{"formula": "bare Ir(111)", "case": "O atom (bonded to C and Ir; one of 3 alike) of intact adsorbed Ir(acac)3, coverage 0.63 per nm²", "xc": "r2SCAN ΔSCF on r2SCAN+rVV10 geometries", "remark": "not checked against measurements; a charge-transfer final state, so the main line may lie higher", "core-level O 1s binding-energy shift (relative to O bonded to C and Ir in gaseous Ir(acac)3, after adding the adsorbate-free surface's work function) [eV]": 0.53, "final-state (screening) part of the O 1s shift (relative to O bonded to C and Ir in gaseous Ir(acac)3, after adding the adsorbate-free surface's work function) [eV]": -1.60}
{"formula": "amorphous In-Ga-Zn oxide (In:Ga:Zn = 1:3:2)", "case": "O atom (bonded to 1 Ga and 3 Zn; 3.92 Å from the defect) at interstitial H (charge +1; as a hydroxyl; nearest metals Zn at 2.4 Å, In at 2.5 Å, Zn at 2.6 Å, Ga at 2.8 Å and Zn at 3.5 Å)", "xc": "DFT-r2SCAN", "remark": "not checked against measurements; a learned potential made the glass; without the cell's charged background, about 0.2 eV higher per unit of positive charge; with the core hole its sign may differ", "initial-state O 1s core-level shift (CLS) from the mean O binding energy in the defect-free film [eV]": 0.01, "initial-state oxygen 1s core-electron binding energy minus that of the same atom without the defect [eV]": 0.12}
{"formula": "one Mo atom adsorbed on two Co monolayers grown pseudomorphically on Rh(111)", "xc": "r2SCAN+rVV10", "remark": "not checked against measurements; it's partly embedded in the top layer; functionals disagree on its spin; the added element's arrangement is assumed", "adatom migration barrier for hopping in the most favorable direction [eV]": 0.545, "adatom–surface atom exchange barrier, Eex [eV]": 0.416}
{"formula": "H-terminated Si(110) (one H per surface Si atom)", "case": "ordered monolayer of the alkene C20H40 (Si-H* + R-CH=CH2 → Si-CH2CH2R*, R = octadecyl), 3.19 molecules per nm², 2 per cell", "xc": "r2SCAN+rVV10 on rev-vdW-DF2 geometries", "remark": "not checked against measurements", "grafting energy per molecule from the vapour onto the ungrafted surface (favourable when negative) [eV]": -2.89}
{"formula": "monoclinic ZrO2", "sg": "P21/c", "case": "Nb on Zr's site next to interstitial O, charge -2, spin 1/2, about C1 symmetry, nucleus: O with 3 Zr at 2.15 to 2.25 Å and 1 Nb at 2.33 Å, 2.33 Å from the atom with the most spin", "xc": "r2SCAN on HSE06 geometries", "e²qQ/h for ¹⁷O [MHz]": -0.74, "Voronoi spin population of the atom [electrons]": 0.022}
{"formula": "(2×1)-reconstructed Ge(100) surface with each dimer atom capped by one H", "case": "surface Ge atom (bonded to H and 2 Ge, and to O of the adsorbate; level with the adsorbate-free surface's top heavy atom) beside reacted MoO2Cl2 (inserted into a surface Ge-Ge bond), coverage 0.78 per nm²", "xc": "r2SCAN on r2SCAN+rVV10 geometries", "remark": "other products may be lower", "ground-state Bader charge of Ge [e]": 0.84, "Q_Bader of Ge (final state, incl. core-hole charge) [e]": 0.74}
{"formula": "Al3Sc", "sg": "#221", "case": "randomly distributed Ge_Al substitutional defects, 12.0 per 100 lattice sites, or 16% of the Al sites", "xc": "r2SCAN on PBEsol geometries", "g(EF), electronic density of states per atom at the Fermi level [states/(eV atom)]": 0.34}
{"formula": "the reaction MoOF4* → MoOF3* + F* on Mo(110) precovered with 14.3 Zn per nm²", "case": "1.12 nm² cell", "xc": "r2SCAN+rVV10//rev-vdW-DF2", "remark": "the same calculation in rev-vdW-DF2 missed its lab check on clean surfaces' barriers; DFT didn't follow the whole path", "forward barrier Ea,fwd, referenced to the adsorbed reactant [eV]": 0.89, "TS energy vs. gas-phase reactant [eV]": -1.06}
{"formula": "bare monoclinic-phase HfO2 (001) substrate", "case": "surface Hf atom (bonded to 6 O, and to C of the adsorbate; 1.1 Å below the adsorbate-free surface's top heavy atom) beside reacted AlMe2(OiPr) (split into C4H10AlO (on Hf and O) and CH3 (on Hf)), coverage 0.95 per nm²", "xc": "r2SCAN ΔSCF on r2SCAN+rVV10 geometries", "remark": "its lab check passed, but had no case like this; the surface is metastable, as it has a lower form; other products may be lower; less sure for a transition metal in a compound", "hafnium 4f7/2 core-electron binding energy shift (ΔCEBE) from the same level in the substrate [eV]": -0.11, "Hf 4f7/2 core-level shift excluding final-state screening, relative to the same line of the substrate [eV]": -0.14, "final-state relaxation term in BE(Hf 4f7/2) − BE(substrate Hf 4f7/2) [eV]": 0.03}
{"formula": "bare InP(110)", "case": "gain peak (mostly the symmetric C-H stretch of CH3 bonded to Si) in the infrared difference spectrum (after less before, reacting groups only, field normal to the surface, 20 cm-1 line width) of the step SiMe3(NMe2) → SiMe3* + NMe2*, 1.5 nm² cell", "xc": "r2SCAN+rVV10", "remark": "the product may have lower forms", "harmonic normal-mode frequency [cm-1]": 3008}
{"formula": "amorphous In-Ga-Zn oxide (In:Ga:Zn = 1:2:1)", "case": "O atom (bonded to 2 Ga and 1 Zn at 1.83 to 1.95 Å), defect-free, quenched sample 8", "xc": "LAK on r2SCAN geometries", "remark": "such values missed their lab check; a learned potential made the glass", "¹⁷O quadrupolar coupling constant C_Q [MHz]": 4.56}
{"formula": "Co(20-23) surface", "sg": "#194", "case": "unreconstructed, terrace ending in a close pair of planes, vicinal to (10-11), second lowest-energy edge termination in PBEsol, whose least coordinated atom is Co with 7 neighbours", "xc": "DFT-PBEsol", "remark": "not checked against measurements", "specific surface energy [J/m^2]": 2.98, "experimental value": "Co (Fm-3m): mean surface energy 1.95 J/m² (solid at melting point)"}